When an ordered monolayer of the alcohol C10H5F17O (R-OH → RO* + H*, R = 1H,1H,2H,2H-perfluorodecyl, H* on a surface anion) on bare tetragonal SrTiO3(001), SrO-ended is calculated with rev-vdW-DF2 (remark: not checked against measurements; a small difference, which magnifies errors), the ΔE per added molecule (1.65 → 2.20 molecules/nm², ΔE < 0 favorable) is -1.8 eV and the ΔE per added molecule (2.20 → 3.30 molecules/nm², ΔE < 0 favorable) is -1.5 eV.
When an ordered monolayer of the alcohol C12H26O (R-OH → RO* + H*, R = dodecyl, H* on a surface anion) on bare AlN(10-10) is calculated with optB88-vdW on rev-vdW-DF2 geometries (remark: not checked against measurements; a small difference, which magnifies errors), the ΔE per added molecule (2.59 → 3.24 molecules/nm², ΔE < 0 favorable) is -4.6 eV and the ΔE per added molecule (3.24 → 4.32 molecules/nm², ΔE < 0 favorable) is -4.6 eV.
We ran BEEF-vdW on rev-vdW-DF2 geometries on an ordered monolayer of the aminosilane C12H29NSi (O-H* + R-SiMe2(NMe2) → O-SiMe2R* + HNMe2, R = octyl) on hydroxylated (1-102) surface of α-Al2O3, with 4.1 terminal and 4.1 bridging OH per square nanometre (remark: not checked against measurements; a small difference, which magnifies errors) and found that its ΔE per added molecule (2.05 → 2.74 molecules/nm², ΔE < 0 favorable) is -0.4 eV.
We ran r²SCAN+rVV10 on rev-vdW-DF2 geometries on an ordered monolayer of the phosphonic acid C6H6F9O3P (R-PO(OH)2 → RPO3H* + H*, R = 1H,1H,2H,2H-perfluorohexyl, H* on a surface anion) on bare rutile TiO2(110) (remark: not checked against measurements; sensitive to the slab's thickness; a small difference, which magnifies errors) and found that its ΔE per added molecule (2.09 → 2.61 molecules/nm², ΔE < 0 favorable) is -2.9 eV.
When an ordered monolayer of the phosphonic acid C18H39O3P (R-PO(OH)2 → RPO3* + H2, R = octadecyl) on clean Co(0001) single-crystal surface is calculated with BEEF-vdW on rev-vdW-DF2 geometries (remark: not checked against measurements; a small difference, which magnifies errors), the ΔE per added molecule (3.17 → 3.81 molecules/nm², ΔE < 0 favorable) is -1.8 eV and the ΔE per added molecule (3.81 → 4.76 molecules/nm², ΔE < 0 favorable) is -3.1 eV.
When an ordered monolayer of the thiol C6H5F9S (R-SH → RS* + ½ H2, R = 1H,1H,2H,2H-perfluorohexyl) on unfunctionalized RuAl(110) is calculated with BEEF-vdW on rev-vdW-DF2 geometries (remark: not checked against measurements; r2SCAN+rVV10's magnetism here may be an artefact; a small difference, which magnifies errors), the ΔE per added molecule (2.28 → 2.66 molecules/nm², ΔE < 0 favorable) is -3.0 eV and the ΔE per added molecule (2.66 → 3.19 molecules/nm², ΔE < 0 favorable) is -2.5 eV.
We ran r²SCAN+rVV10 on rev-vdW-DF2 geometries on an ordered monolayer of the alcohol C18H38O (R-OH → RO* + ½ H2, R = octadecyl) on clean Cu(100) single-crystal surface (remark: not checked against measurements; a small difference, which magnifies errors) and found that its ΔE per added molecule (3.94 → 4.51 molecules/nm², ΔE < 0 favorable) is -2.2 eV and its ΔE per added molecule (4.51 → 5.26 molecules/nm², ΔE < 0 favorable) is -2.2 eV.
When an ordered monolayer of the alcohol C10H5F17O (R-OH → RO* + H*, R = 1H,1H,2H,2H-perfluorodecyl, H* on a surface anion) on bare monoclinic HfO2(001) is calculated with BEEF-vdW on rev-vdW-DF2 geometries (remark: not checked against measurements; the surface may rebuild to a lower form; a small difference, which magnifies errors), the ΔE per added molecule (2.53 → 3.79 molecules/nm², ΔE < 0 favorable) is -2.1 eV.
We ran optB88-vdW on rev-vdW-DF2 geometries on an ordered monolayer of the alcohol C4H10O (R-OH → RO* + H*, R = butyl, H* on a surface anion) on unfunctionalized RuO2(110) (remark: not checked against measurements; r2SCAN+rVV10's magnetism here may be an artefact; a small difference, which magnifies errors; at one density or more, without spin, though the layer may be magnetic) and found that its ΔE per added molecule (2.55 → 3.40 molecules/nm², ΔE < 0 favorable) is -1.3 eV.
We ran r²SCAN+rVV10 on rev-vdW-DF2 geometries on an ordered monolayer of the phosphonic acid C11H25O4P (R-PO(OH)2 → RPO3H* + H*, R = 11-hydroxyundecyl, H* on a surface anion) on adsorbate-free wurtzite-structure ZnO(10-10) (remark: not checked against measurements; a small difference, which magnifies errors; at one density or more, a proton has passed between the heads, so the equation gives their average form) and found that its ΔE per added molecule (2.98 → 3.98 molecules/nm², ΔE < 0 favorable) is -3.4 eV.
We ran r²SCAN+rVV10 on rev-vdW-DF2 geometries on an ordered monolayer of the sulfonic acid C12H26O3S (R-SO3H → RSO3* + ½ H2, R = dodecyl) on clean Ta(110) single-crystal surface (remark: not checked against measurements; a small difference, which magnifies errors) and found that its ΔE per added molecule (3.72 → 4.35 molecules/nm², ΔE < 0 favorable) is -3.0 eV and its ΔE per added molecule (4.35 → 5.21 molecules/nm², ΔE < 0 favorable) is -3.6 eV.
We ran optB88-vdW on rev-vdW-DF2 geometries on an ordered monolayer of the carboxylic acid C12H24O2 (R-COOH → RCOO* + ½ H2, R = undecyl) on clean Pt(111) single-crystal surface (remark: not checked against measurements; a small difference, which magnifies errors) and found that its ΔE per added molecule (3.75 → 4.28 molecules/nm², ΔE < 0 favorable) is -1.4 eV and its ΔE per added molecule (4.28 → 5.00 molecules/nm², ΔE < 0 favorable) is -1.6 eV.
When an ordered monolayer of the thiol C10H5F17S (R-SH → RS* + ½ H2, R = 1H,1H,2H,2H-perfluorodecyl) on bare WC(0001), ending in W is calculated with optB88-vdW on rev-vdW-DF2 geometries (remark: not checked against measurements; a small difference, which magnifies errors), the ΔE per added molecule (2.28 → 2.73 molecules/nm², ΔE < 0 favorable) is -3.7 eV and the ΔE per added molecule (2.73 → 3.42 molecules/nm², ΔE < 0 favorable) is -3.3 eV.
When an ordered monolayer of the alcohol C12H26O (R-OH → RO* + H*, R = dodecyl, H* on a surface anion) on bare β-Ga2O3(010) is calculated with r²SCAN+rVV10 on rev-vdW-DF2 geometries (remark: not checked against measurements; the uncoated surface has a lower, rebuilt form; a small difference, which magnifies errors), the ΔE per added molecule (2.91 → 4.37 molecules/nm², ΔE < 0 favorable) is -2.5 eV.
When an ordered monolayer of the sulfonic acid C18H38O3S (R-SO3H → RSO3* + H*, R = octadecyl, H* on a surface anion) on bare SnO2(110) in the rutile structure is calculated with r²SCAN+rVV10 on rev-vdW-DF2 geometries (remark: not checked against measurements; sensitive to the slab's thickness; a small difference, which magnifies errors; at one density or more, not every molecule is bonded to the surface), the ΔE per added molecule (3.11 → 4.66 molecules/nm², ΔE < 0 favorable) is -2.7 eV.
We ran rev-vdW-DF2 on an ordered monolayer of the thiol C4H10S (R-SH → RS* + ½ H2, R = butyl) on bare θ-TaN(0001), ending in Ta (remark: not checked against measurements; the uncoated surface has a lower, rebuilt form; a small difference, which magnifies errors) and found that its ΔE per added molecule (3.84 → 4.48 molecules/nm², ΔE < 0 favorable) is -3.4 eV and its ΔE per added molecule (4.48 → 5.38 molecules/nm², ΔE < 0 favorable) is -1.3 eV.